Simulation summary

| crystal | space group | method | cell volume per atom [Å^3/atom] |
|---|---|---|---|
| Mo2TiSi6 | #21 | r2SCAN meta-GGA | 13.5 |